Simulation summary

AlMoTi2N2 in Imm2, at 12 GPa; HSE; D(E) averaged from about 0.2 eV below to about 0.2 eV above E_F: 0.408 states/eV per atom
galena (PbS); LDA (remark: doubtful: the gap is so narrow that the bands may be crossed or inverted); calculated VBM–CBM gap: 0.1 eV; vs measured: band gap 0.41 eV (direct)
Ru3Ti in P63/mmc, on the lattice of MoRu3; GGA-PBEsol (remark: doubtful); D(E) averaged from about 0.2 eV below to about 0.2 eV above E_F: 1.204 states/eV per atom
In2Al3P4Sb in R3m; LDA; heat of formation: -0.3 eV per atom
C4F12P2 in P-1, at 1 GPa; HSE06+D3(BJ); calculated VBM–CBM gap: 5.1 eV
SrCdCu2As2 in P-3m1; TM; D(E) averaged from about 0.2 eV below to about 0.2 eV above E_F: 0.106 states/eV per atom
stannite CdCu2SiTe4; LDA; lowest zone-center optical phonon frequency (negative if imaginary): 36.48 cm-1
Sn2Ag2Ni in P-6m2; r²SCAN-L; D(E) averaged from about 0.2 eV below to about 0.2 eV above E_F: 0.400 states/eV per atom
CoPt in Pmma; r²SCAN; lowest zone-center optical phonon frequency (negative if imaginary): 70.44 cm-1
Al3AsSb2 in P3m1, -0.8% biaxial strain in the (0001) plane; GGA-PBEsol; lowest zone-center optical phonon frequency (negative if imaginary): 44.05 cm-1; average κ_L at room temperature: 27.75 W/(m·K); κ_L perpendicular to c at room temperature: 29.25 W/(m·K); lattice thermal conductivity in the c direction at room temperature: 24.75 W/(m·K); directionally averaged lattice thermal conductivity at room temperature without isotope scattering: 28.16 W/(m·K)
AgCs5Cl4 in I4/mmm; DSH; calculated minimum direct band gap: 2.583 eV
GaIn4YN6 in C2/m; GGA-PBEsol; cell volume per atom: 12 Å³/atom
Mg3Ti4 in P6/mmm; PET-MAD-S 1.6 (machine-learned potential); lowest zone-center optical phonon frequency (negative if imaginary): 66.78 cm-1
TaAs2 in P6222; OFR2; D(E) averaged from about 0.4 eV below to about 0.4 eV above E_F: 0.523 states/eV per atom
Al4TaY in F-43m; rev-vdW-DF2; D(E) averaged from about 0.2 eV below to about 0.2 eV above E_F: 0.310 states/eV per atom
Zn3SnSe3Te in P3m1; PET-OMat-S (machine-learned potential); heat of formation: -0.5 eV per atom